Calculated properties

| Formula | Symmetry | Case | Method | Result | lab value |
|---|---|---|---|---|---|
| Pd2B | Pnnm | (001) surface, 6.2 Å film | PBEsol+DMFT | largest lasting moment of a d shell in the paramagnet 0.000 μB; largest instantaneous moment of a d shell 0.750 μB; mass enhancement of the quasiparticles 1.014 | - |
| trigonal AlGaSeS | #156 | - | rVV10 | volume 23.9 Å³/atom | - |
| (010)-oriented monoclinic BaSbAs surface | #11 | 10.7 Å thick film | HSE06 | calculated band gap 0.00 eV | - |
| hexagonal Y5Ge3O | #193 | yttrium-site lanthanum (La_Y) (8-fold site), on 1 of 20 sublattice sites | PET-OMAD-S (machine-learned potential) | substitution energy 0.67 eV | - |
| Sc3InO2 | Pmmn | neutral In-on-Sc antisite (12-fold site), 24-atom cell | HISS+SOC | density of states within about 0.4 eV of the Fermi level 0.183 states/eV per atom | - |
| rhombohedral barium lanthanum tantalum oxide (Ba2LaTaO6) | #148 | lanthanum-site strontium (Sr_La), on 1 of 4 sublattice sites | MACE-MPA-0 (machine-learned potential) | substitution energy 2.37 eV | - |
| BeTe | F-43m | Pd substituting for Be, 1 in 27 | mBEEF | calculated widest gap near the Fermi level 1.770 eV; calculated gap between filled and empty levels 0.000 eV | undoped BeTe (F-43m): band gap 2.8 eV (indirect) |
| monoclinic MoW3Ge2Si6 | #6 | neutral silicon vacancy (V_Si) (next to 1 Mo, 5 Si and 4 W), 24 atoms/cell | rev-vdW-DF2 | density of states within about 0.4 eV of the Fermi level 0.371 states/eV per atom | - |